## Mg-Al compound MgAl4 (space group #12)
MEAM (force field) results
remark: without LO-TO splitting
maximum zone-center phonon frequency (no LO-TO splitting): 290 cm^-1

## MgYRu (space group Cmcm)
GGA-PBEsol results
remark: without LO-TO splitting
maximum zone-center phonon frequency (no LO-TO splitting): 359 cm^-1

## cadmium germanium nitride (space group #156)
GGA-PBEsol results
remark: without LO-TO splitting
maximum zone-center phonon frequency (no LO-TO splitting): 822 cm^-1

## hafnium molybdenum nitride (HfMoN2) (space group #187)
GGA-PBEsol results
remark: without LO-TO splitting
maximum zone-center phonon frequency (no LO-TO splitting): 527 cm^-1

## ScInN2 (space group R-3m)
MACE-MPA-0 (machine-learned potential) results
remark: without LO-TO splitting
maximum zone-center phonon frequency (no LO-TO splitting): 495 cm^-1

## PtGeO3 (space group #9)
MACE-MPA-0 (machine-learned potential) results
remark: without LO-TO splitting
maximum zone-center phonon frequency (no LO-TO splitting): 614 cm^-1

## Co-Cu-Al compound CoCuAl2 (space group #31)
EAM (force field) results
remark: doubtful: it relaxed to a cell whose proportions differ from the given one's by over 8%; without LO-TO splitting
maximum zone-center phonon frequency (no LO-TO splitting): 319 cm^-1

## ordered Zr0.5Ti0.5GeSi (space group #22)
GGA-PBE results
remark: without LO-TO splitting
maximum zone-center phonon frequency (no LO-TO splitting): 371 cm^-1

## Au-Cu-Sn compound AuCu3Sn4 (space group #12)
PET-OMat-S (machine-learned potential) results
remark: without LO-TO splitting
maximum zone-center phonon frequency (no LO-TO splitting): 211 cm^-1

## ordered Cd0.4Zn0.6S0.6Se0.4 (space group #160)
LDA results
remark: without LO-TO splitting
maximum zone-center phonon frequency (no LO-TO splitting): 343 cm^-1

## ordered HgSe0.8Te0.2 (space group #119)
Stillinger-Weber (force field) results
remark: without LO-TO splitting
maximum zone-center phonon frequency (no LO-TO splitting): 213 cm^-1

## Co-Ni-Cu compound CoNiCu (space group #156)
PET-OMat-S (machine-learned potential) results
remark: without LO-TO splitting
maximum zone-center phonon frequency (no LO-TO splitting): 267 cm^-1

## YScN2 (space group C2/m)
MACE-MPA-0 (machine-learned potential) results
remark: without LO-TO splitting
maximum zone-center phonon frequency (no LO-TO splitting): 611 cm^-1

## Hf-Zr-Au-Ag compound HfZr5Au2Ag (space group #42)
SevenNet-0 (machine-learned potential) results
remark: without LO-TO splitting
maximum zone-center phonon frequency (no LO-TO splitting): 189 cm^-1

## scandium aluminate (space group #161)
rigid-ion Morse (force field) results
remark: without LO-TO splitting
maximum zone-center phonon frequency (no LO-TO splitting): 827 cm^-1

## Mo3S4Se2 (space group Cm)
MACE-MPA-0+D3(BJ) (machine-learned potential) results
remark: without LO-TO splitting
maximum zone-center phonon frequency (no LO-TO splitting): 452 cm^-1